Q: What does HSE06 hybrid DFT give for BaSrAg8Zn2 (P-6m2, No. 187)?
A: The S-wave velocity of the polycrystalline material is 1.707 km/s and the Debye temperature (elastic) is 202.2 K.

Q: What does r2SCAN meta-GGA give for the (100) surface of Ag2SnS2Se (Cmc21) (12.2 Å film)?
A: The E_surf is 0.19 J/m².

Task: estimate the optPBE-vdW result for Cd substituting for Mg in half-Heusler MgNiSb (F-43m) (1 in 8).
Answer: density of states within about 0.4 eV of the Fermi energy 0.496 states/eV per atom

Task: estimate the PBEsol+D3(BJ) result for an Ag dopant on an Au site (AgAu) in AuGeAs2 (I-42d, No. 122) (1 in 8).
Answer: density of states within about 0.4 eV of the Fermi energy 0.417 states/eV per atom

Task: estimate the r2SCAN meta-GGA result for the (10-11) facet of YAlSi2 (P-3m1, No. 164) (10.1 Å film).
Answer: E_surf 1.45 J/m²

Task: estimate the GGA-PBEsol result for TiVFeCo (F-43m, No. 216).
Answer: volume per atom 12.0 A^3/atom

Q: What does GGA-PBEsol give for Mg4NbRh5 (P4/mmm, No. 123)?
A: The volume per atom is 14.9 A^3/atom.

Task: estimate the GGA-PBEsol result for a thin film exposing the (100) face of CuNb2O6 (about 11 Å thick (on the ordered crystal's own axes)) (remark: not the ground state).
Answer: ionisation energy 5.70 eV